Simulation summary

Within PBEsol, KSbTe2 in R3m is found to have a Debye temperature ΘD from the average sound velocity of 178.6 K.
Within PBEsol, TaRh in P4/mmm is found to have a Debye temperature ΘD from the average sound velocity of 335.1 K.
IrPd2Zn in I4/mmm was studied in PBEsol, where its Debye temperature ΘD from the average sound velocity equals 314.5 K.
BaRh2In in R-3m was studied in PBEsol, where its Debye temperature ΘD from the average sound velocity equals 217.7 K.
MoGeSi in I4mm was studied in HISS, where its Debye temperature ΘD from the average sound velocity equals 678.2 K.
Sn4CdTe5 in I4/m was studied in PBEsol, where its Debye temperature ΘD from the average sound velocity equals 202.8 K.
VZnAl2 in I-4m2 was studied in PBEsol, where its Debye temperature ΘD from the average sound velocity equals 561.3 K.
BeCdGe2P4 in I-4 was studied in PBEsol, where its Debye temperature ΘD from the average sound velocity equals 418.1 K.
Within PBEsol, PtAu in R-3m is found to have a Debye temperature ΘD from the average sound velocity of 220.7 K.
Cu2CdSiS2Se2 in C2 was studied in PBEsol, where its Debye temperature ΘD from the average sound velocity equals 290.0 K.
CsIBr6 in R-3m was studied in PBEsol, where its Debye temperature ΘD from the average sound velocity equals 102.1 K.
Within PBEsol, BaSnN2 in I-42d is found to have a Debye temperature ΘD from the average sound velocity of 282.6 K.